- Si–Si bond oxidation in Si(SiH3)2F-SiH3 (Si cluster model) by aqueous ClO⁻, 1 M etchant, +3 explicit H2O, multi-step oxidation: ωB97M-V/SMD//B3LYP-D4 (remark: this method missed its lab check; no saddle was found, so a constrained structure stands in for it) first transition-state free energy referenced to the reactants at infinite separation (silicon–oxygen bond formation, 25 °C) 33.6 kJ mol⁻¹